First-principles data

| formula | space group | case | method | calculated band-gap energy [eV] |
|---|---|---|---|---|
| Ni$_{5}$Si | - | (010)-cut slab, approximately 11 Å thick, with Pt on the outermost Ni sites | HSE12s | 0.00 |
| CrCoB | Fmmm | - | HSE12 | 0.00 |